First-principles data

crystal; symmetry; system; method; remark; result
Ca2LaNbO6; R3; +2% biaxial strain in the (0001) plane; r2SCAN; -; calculated bandgap energy 4.2 eV
Ti5TaAl2C4; P-3m1; -; optPBE-vdW; -; V/N 13 Å3/atom
monoclinic YSc2GaN4 (yttrium scandium gallium nitride); No. 6; with the lattice vectors of YIn2GaN4; GW (G0W0@PBEsol); -; calculated bandgap energy 3.0 eV
Be4SO3; Amm2; -; M08-HX; -; calculated bandgap energy 6.6 eV
VTaC2; P4mm; -; BEEF-vdW; -; electronic DOS in a window of about ±0.4 eV centered on the Fermi energy 0.496 states/eV per atom
tetragonal BaRh2GeAs; No. 107; biaxial ε∥ = +3%, (001) plane; HSE06; -; "electronic DOS in a window of about ±0.2 eV centered on the Fermi energy 0.418 states/eV per atom; energy difference ΔE with respect to the unstrained lattice 17.21 meV/atom; average in-plane stress (σxx + σyy)/2 (tensile > 0) 4.300 GPa"
cubic CaRhCu4 intermetallic; No. 216; with the lattice vectors of CaAgCu4; WC; -; electronic DOS in a window of about ±0.2 eV centered on the Fermi energy 0.426 states/eV per atom
monoclinic Cu2GeO3; No. 9; -; r2SCAN; -; "unit-cell edge length a 5.480 Å; cell length b 10.65 Å; lattice parameter c 5.365 Å; density ρ 5.518 g/cc; average nearest-neighbor distance ⟨dNN⟩ 1.814 Å; β (conventional cell) 107.8 degrees"
monoclinic Ba6Sn2PbGe3 (barium tin lead germanide); No. 5; -; vdW-DF2; doubtful: it includes the strain energy of another functional's geometry; formation energy per atom -0.6 eV per atom
full-Heusler TiRu2Ge; -; [110]–[001] shear strain: +1.8%; r2SCAN; -; "electronic DOS in a window of about ±0.2 eV centered on the Fermi energy 0.025 states/eV per atom; energy difference ΔE with respect to the unstrained lattice 1.733 meV/atom; shear stress component 2.246 GPa"
tetragonal ordered Cd0.75Zn0.25Pt; No. 139; -; r2SCAN; -; lowest Γ-point phonon frequency excluding acoustic modes (imaginary reported as negative) 66.83 1/cm
hexagonal Cu2Si (copper silicide); No. 189; -; PBEsol; -; ρ(300 K) 15 uOhm cm